Simulation summary

r²SCAN gives an O atom (bonded to 2 In and 2 Ga at 1.89 to 2.43 Å) in In-Ga-O in the amorphous phase (In:Ga at. ratio 1:2) (pristine, quenched model 3) (remark: such values missed their lab check; a learned potential made the glass; the sign means little, as η is near 1) a quadrupole coupling C_Q of ¹⁷O of 2.16 MHz and a field-gradient asymmetry η of 0.94.

LAK on r²SCAN geometries gives an O atom (bonded to 1 In and 3 Zn; 3.26 Å from the defect) at interstitial H (charge -1; as a hydroxyl; nearest metals Zn at 2.3 Å, Zn at 2.4 Å, Zn at 2.7 Å, In at 2.7 Å and In at 3.0 Å) in amorphous In-Zn oxide (In:Zn = 2:1) (remark: such values missed their lab check; a learned potential made the glass; it may ionize in a larger cell; metals trap two of the electrons, and in HSE06 such forms are almost never as stable as charge +1) a quadrupole coupling C_Q of ¹⁷O of 2.63 MHz.

r²SCAN predicts that an O atom (bonded to 3 Ga; 3.80 Å from the defect) at an O vacancy holding two H (charge +2; as one H on metal and a hydroxyl; the missing O was bonded to 1 In, 1 Ga and 1 Zn; nearest metals Ga at 2.0 Å, In at 2.2 Å, Zn at 2.2 Å, Ga at 3.2 Å and Ga at 3.8 Å) in amorphous In-Ga-Zn-O (In:Ga:Zn = 1:4:1) (remark: such values missed their lab check; a learned potential made the glass) has a quadrupole coupling C_Q of ¹⁷O of 5.24 MHz and a field-gradient asymmetry η of 0.40.

r²SCAN predicts that an O atom (bonded to 1 In, 1 Ga and 1 Zn; 2.46 Å from the defect) at interstitial H (charge +1; as a hydroxyl; nearest metals Zn at 2.4 Å, In at 2.7 Å, In at 2.7 Å, In at 2.8 Å and Zn at 2.9 Å) in amorphous In-Ga-Zn-O (In:Ga:Zn = 2:1:2) (remark: such values missed their lab check; a learned potential made the glass) has a quadrupole coupling C_Q of ¹⁷O of 4.48 MHz and a field-gradient asymmetry η of 0.49.

HSE06 on r²SCAN geometries predicts that an O atom (bonded to 1 In, 1 Ga and 1 Zn; 2.69 Å from the defect) at an O vacancy (charge +2; the missing O was bonded to 3 In; nearest metals In at 2.1 Å, In at 2.2 Å, In at 2.4 Å, Ga at 3.2 Å and In at 3.3 Å) in InGaZnO4 in the amorphous phase (remark: such values missed their lab check; a learned potential made the glass) has a quadrupole coupling C_Q of ¹⁷O of 4.63 MHz.

LAK on r²SCAN geometries predicts that an O atom (bonded to 2 In and 1 Ga; 2.53 Å from the defect) at interstitial H (charge -1; as H on metal; nearest metals In at 1.8 Å, In at 1.8 Å, Ga at 3.0 Å, Ga at 3.1 Å and In at 3.3 Å) in In-Ga-O in the amorphous phase (In:Ga at. ratio 2:1) (remark: such values missed their lab check; a learned potential made the glass; usually not the lowest form at this charge) has a quadrupole coupling C_Q of ¹⁷O of 4.63 MHz.

HSE06 on r²SCAN geometries predicts that an O atom (bonded to 2 Ga and 1 Zn; 3.86 Å from the defect) at interstitial H (charge -1; as H on metal; nearest metals Zn at 1.7 Å, Ga at 1.7 Å, Ga at 2.8 Å, Ga at 3.0 Å and Ga at 3.4 Å) in amorphous Ga-Zn oxide (Ga:Zn = 2:1) (remark: such values missed their lab check; a learned potential made the glass; usually not the lowest form at this charge) has a quadrupole coupling C_Q of ¹⁷O of 6.73 MHz.

LAK on r²SCAN geometries predicts that an O atom (bonded to 1 In, 1 Ga and 2 Zn; 3.39 Å from the defect) at an O vacancy holding two H (charge +2; as one H on metal and a hydroxyl; the missing O was bonded to 4 Zn; nearest metals Zn at 1.9 Å, Zn at 1.9 Å, Zn at 2.0 Å, Zn at 2.0 Å and Ga at 3.6 Å) in amorphous In-Ga-Zn-O (In:Ga:Zn = 5:1:6) (remark: such values missed their lab check; a learned potential made the glass) has a quadrupole coupling C_Q of ¹⁷O of -1.36 MHz.

HSE06 on r²SCAN geometries gives an O atom (bonded to 2 In and 2 Zn at 2.07 to 2.24 Å) in amorphous In-Zn oxide (In:Zn = 1:2) (defect-free, quenched sample 3) (remark: such values missed their lab check; a learned potential made the glass) a quadrupole coupling C_Q of ¹⁷O of -1.96 MHz.

r²SCAN predicts that an O atom (bonded to 1 Ga and 2 Zn; 2.47 Å from the defect) at an O vacancy holding one H (charge -1; as H on metal; the missing O was bonded to 1 Ga and 3 Zn; nearest metals Zn at 1.7 Å, Ga at 1.9 Å, Zn at 1.9 Å, Zn at 2.0 Å and Zn at 3.5 Å) in Ga-Zn-O in the amorphous phase (Ga:Zn at. ratio 1:2) (remark: such values missed their lab check; a learned potential made the glass; it may ionize in a larger cell; metals trap two of the electrons, and in HSE06 such forms are almost never as stable as charge +1) has a quadrupole coupling C_Q of ¹⁷O of 4.56 MHz and a field-gradient asymmetry η of 0.73.

LAK on r²SCAN geometries predicts that an O atom (bonded to 2 Ga and 1 Zn; 2.80 Å from the defect) at an O vacancy holding one H (charge +1; as H on metal; the missing O was bonded to 1 In, 1 Ga and 2 Zn; nearest metals Ga at 1.8 Å, Zn at 2.0 Å, In at 2.5 Å, Zn at 2.6 Å and Ga at 3.2 Å) in amorphous In-Ga-Zn oxide (In:Ga:Zn = 1:1:4) (remark: such values missed their lab check; a learned potential made the glass; the sign means little, as η is near 1) has a quadrupole coupling C_Q of ¹⁷O of 3.59 MHz.

HSE06 on r²SCAN geometries gives an O atom (bonded to 1 Ga and 3 Zn; 3.41 Å from the defect) at an O vacancy (charge 0; the missing O was bonded to 1 Ga and 3 Zn; nearest metals Ga at 1.5 Å, Zn at 1.6 Å, Zn at 2.7 Å, Zn at 2.8 Å and Zn at 3.1 Å) in amorphous Ga-Zn oxide (Ga:Zn = 1:5) (remark: such values missed their lab check; a learned potential made the glass) a quadrupole coupling C_Q of ¹⁷O of 1.72 MHz.